[r2SCAN+rVV10] PtS2Br6 (P-1, triclinic), anion: Br: reaction energy for hydrolysis to HBr = 0.03 eV per H₂O